Computed values

V₂Sc₂O₇ (C2/m), (010)-oriented surface, 4.4 Å film by r²SCAN+D3(BJ) → net spin moment 0.18 μ_B/atom
Pd₇Fe₂ (Fmmm), (001)-oriented surface, 11.6 Å film by DFT-HSE06 → net spin moment 1.06 μ_B/atom
GdSeO3Cl (Pnma), (010) surface, 10.5 Å film by HISS → net spin moment 1.17 μ_B/atom
hexagonal perovskite CoRbCl₃, (112̄0)-oriented surface, 6.9 Å film by DFT-PBEsol → net spin moment 0.60 μ_B/atom
CoRhHfSc (F4̄3m), (110)-oriented surface, 8.9 Å film by DFT-HSE06 → net spin moment 0.16 μ_B/atom
NiSrBaF₆ (P3m1) by DD-PBE0 → net spin moment 0.22 μ_B/atom
Cu₄Ni₅ (I4/mmm), (001)-oriented surface, 3.5 Å film by DFT-PBEsol (remark: doubtful) → net spin moment 0.33 μ_B/atom
Cu₄Ni₄Pd (I4/mmm), (001)-oriented surface, 5.3 Å film by DFT-PBEsol → net spin moment 0.27 μ_B/atom
Mn₂Ge, (101̄0)-cut slab, about 14 Å thick, with Ni for the outermost Mn by DFT-r2SCAN → net spin moment 1.96 μ_B/atom
MnTiO3 (Pnma) by DFT-PBEsol (remark: not the ground state) → net spin moment 1.00 μ_B/atom
CoRu3Ni3 (Imm2) by HISS → net spin moment 1.03 μ_B/atom
ErTl (Pm-3m) by HLE17 → net spin moment 1.16 μ_B/atom